Calculated properties

monoclinic titanium nickel silicide (Ti₃Ni₄Si₄) in C2/m, No. 12, Hf_Ti (6-fold site), 1/9 substitution
functional: DFT (r2SCAN)
cell parameter a: 7.310 Å
cell parameter along the b axis: 12.14 Å
c-axis length: 3.707 Å
average distance from the dopant site to its 6 nearest neighbors: 2.701 Å
ΔV/V (per-atom volumes): 0.767 %

Ti2TlInSn2 in Pm
functional: DFT (r2SCAN)
D(E) averaged from about 0.4 eV below to about 0.4 eV above EF: 0.538 states/eV per atom

monoclinic BaAg₂SiS₃Se in Cm, No. 8, As_Se, 1/4 substitution
functional: DFT (PBEsol)
calculated largest Eg near the Fermi energy: 0.502 eV
calculated gap between the highest occupied and lowest unoccupied levels: 0.000 eV

Al2Se2Te in I41md
functional: DFT (r2SCAN)
bulk modulus B: 27 GPa

triclinic tin platinum tantalum sulfide (SnPtTa₄S₁₂) in P1̄, No. 2
functional: r2SCAN+D3(BJ)
avg. distance from Sn to its 4 NNs: 2.512 Å

ZrS in P4/nmm, P substituting for S, 1 in 16
functional: TM
D(E) averaged from about 0.4 eV below to about 0.4 eV above EF: 0.590 states/eV per atom

LaLuSc2O6 in Imm2, Y substituting for Sc, 1 in 6
functional: r2SCAN+rVV10
substitution energy E_sub: 0.76 eV

monoclinic Sc₄GeTe₄ in C2/m, No. 12
functional: DFT (r2SCAN)
cell parameter a: 13.69 Å
cell parameter along the b axis: 4.077 Å
c-axis length: 10.09 Å
ρ: 5.212 g/cm3
mean nearest-neighbour (NN) spacing: 2.829 Å
conventional-cell β: 120.3 degrees

monoclinic hafnium zirconium vanadium selenide (Hf₂ZrV₂Se₁₀) in C2/m, No. 12, two-dimensional structure, 1 monolayer
functional: BEEF-vdW
magnetization M: 0.15 μB/atom

Ca2Pd3, (110) film, about 9 Å thick, with La for the outermost Ca
functional: DFT (r2SCAN)
WF: 3.30 eV

orthorhombic Co₂Ni₂InSnSb₂ in Pmm2, No. 25
functional: DFT (PBEsol)
longitudinal wave velocity of the polycrystalline aggregate: 4.846 km s⁻¹
vt (polycrystal): 2.514 km s⁻¹
Debye temperature from elastic wave velocities: 328.5 K

Bi2O3 in Pbcn, (010) surface, 7.8 Å film
functional: hybrid DFT (HSE06)
E_vac − E_CBM: 1.86 eV

yttrium aluminum oxide (Y₄Al₂O), slab cut parallel to the (100) plane, around 11 Å in thickness, indices relative to the ordered structure's axes, outermost Y exchanged for Sc
functional: DFT (PBEsol)
mean nearest-neighbour (NN) spacing: 2.565 Å
thickness between the outermost atoms: 9.100 Å
nearest-neighbor distance between a substituted site and the rest of the film: 2.103 Å

tetragonal LaAgOSe(100) surface in P4/nmm, No. 129, thickness t = 10.2 Å
functional: DFT (r2SCAN)
E_vac − E_CBM: 2.59 eV

trigonal Ti₅NbC₃N₃ in P3m1, No. 156
functional: DFT (PBEsol)
D(E) averaged from about 0.4 eV below to about 0.4 eV above EF: 0.336 states/eV per atom

cubic uranium rhenium oxide (U₃ReO₁₂) in Im3̄m, No. 229
functional: DFT (PBEsol)
magnetization M: 0.05 μB/atom

Sc4SbAs3O12 in R3m
functional: DFT-LDA
remark: doubtful: it includes the strain energy of another functional's geometry
E_form: -2.68 eV/atom

monoclinic Cd₄SnS₃Te₂ in Cm, No. 8, V_Cd× (site 2 of 4), 30 atoms per supercell, pure elements as reference
functional: DFT-LDA
remark: doubtful: it includes the strain energy of another functional's geometry
ΔEf: 1.17 eV

tetragonal Mg₃BN₃(110) surface in P4/mmm, No. 123, thickness t = 8.7 Å
functional: DFT (PBEsol)
surface energy per unit area: 0.80 J/m²

NiAs-type BaO in P63/mmc, Ti substituting for Ba, 1 in 18
functional: hybrid DFT (HSE06)
calculated largest Eg near the Fermi energy: 2.664 eV
calculated gap between the highest occupied and lowest unoccupied levels: 1.234 eV
experiment: undoped BaO (Fm-3m): band gap = 4.2 eV (single crystal)

tetragonal Nb-Mo compound Nb₂Mo₃(110) surface in P4/mmm, No. 123, thickness t = 6.7 Å
functional: hybrid DFT (HSE06)
calculated Eg: 0.00 eV

tetragonal calcium nickel nitride (Ca₂NiN₂) in I4/mmm, No. 139, In_Ni, 1/6 substitution
functional: GAM
remark: doubtful
total spin moment ms of the cell: 1.071 Bohr magnetons

ScCu3Ga2 in P63/mmc, Hf substituting for Sc, 1 in 6
functional: hybrid DFT (HSE06)
D(E) averaged from about 0.4 eV below to about 0.4 eV above EF: 0.284 states/eV per atom

Zr6C2N in P42/mnm, (001) surface, 10.0 Å film
functional: HISS
remark: doubtful: it includes the strain energy of another functional's geometry
surface energy per unit area: 2.79 J/m²